Calculated properties

crystal & symmetry & system & functional & ΔE$_{g}$ (G₀W₀ − HSE06) [eV] \\
\hline
Ag$_{2}$CF$_{6}$MnO$_{2}$ & P$\bar{1}$ & start: HSE06 & derived from spin-polarised G0W0 from HSE06 & 2.64 \\